Computed values

Si2H6 on Cl/Mo(321) at an Cl precoverage of 7.2 atoms/nm², 1.11 nm² cell
functional: rev-vdW-DF2
remark: the layer rearranges into a higher form than its reference, and a lower one may exist; an adsorbed state may be short-lived; it may split as it lands
nearest surface Mo distance from adsorbate Si: 2.54 Å
nearest surface Mo distance from adsorbate H: 1.83 Å
longest Si-H bond length in the adsorbate: 1.73 Å
internal Si-Si bond length of the adsorbate: 2.43 Å